In4NP3 (R3m)
functional: HSEsol
remark: doubtful: the average over energy may be far from the value at the Fermi level itself, and can even change the other way
density of states within about 0.2 eV of the Fermi level: 0.032 states/eV per atom

TiCuAl6 (Fm-3m)
functional: DFT (LDA)
density of states within about 0.2 eV of the Fermi level: 0.383 states/eV per atom

Mg2Pt6B (Fm-3m)
functional: DFT-r2SCAN
density of states within about 0.2 eV of the Fermi level: 0.521 states/eV per atom

IrAg$_{7}$ (Fm-3m, No. 225)
functional: r2SCAN+SOC
density of states within about 0.2 eV of the Fermi level: 0.403 states/eV per atom